When atomic H adsorbed on Ni/Si-terminated NiSi(111) precovered with 3.5 Cl per nm² (1.16 nm² cell) is calculated with r2SCAN+rVV10//rev-vdW-DF2 (remark: the same calculation in rev-vdW-DF2 missed its lab check on clean surfaces; the layer rearranges into a higher form than its reference, and a lower one may exist), the formation energy with H2(g) as the reference state is -0.22 eV and the change in adsorption energy relative to the clean surface (positive = weaker binding) is 0.52 eV.
We ran HSE06 on interstitial H near the interface of nitrided SiO2 on 4H-SiC(11-20) (1.5 Å into the 4H-SiC from interface 2, bonded to 1 N at charge +1, bonded to 2 Si at charge -1, Fermi level at the VBM of 4H-SiC, against H2 molecules) (remark: one site in one model; not checked against measurements) and found that its ΔHf (q = +1) is 0.14 eV and its ΔHf (q = 0) is 2.23 eV.